Formula  Symmetry  Theory  Shear elastic modulus [GPa]  E [GPa]
Be2MgTe3  Cmc21, #36  r2SCAN+rVV10  27  69
1T-tantalum ditelluride  P-3m1, #164  r2SCAN+D4  22  54
CSiThW2  Cmcm, #63  DFT-r2SCAN  89  234
Ge3Sc2Y3  P63/mcm, #193  DFT-r2SCAN  61  146
Ca2Pt2Si  Fdd2, #43  DFT-r2SCAN  39  101
LaPbPd  P-62m, #189  DFT-r2SCAN  35  93
MgO8P2Sr2  P21/c, #14  DFT-r2SCAN  39  101
BiBr4Li  C2/m, #12  r2SCAN+D4  8  19
Ir2PrZn4  P42/mnm, #136  DFT-r2SCAN  23  64
Y3GaO6  Cmc21  DFT-r2SCAN  68  178
GeInNaSe4  P21/c, #14  r2SCAN+rVV10  8  21
SbSi5Sn18Zr30  R-3m, #166  DFT-r2SCAN  77  190
Cd4O9Ta2  P-3c1, #165  DFT-r2SCAN  45  122
Ag2Rb2S4Zr  C222, #21  r2SCAN+rVV10  15  37
delafossite AgInO2  R-3m  r2SCAN+rVV10  30  84
Fe3GeRh4  Im-3m, #229  DFT-r2SCAN  66  181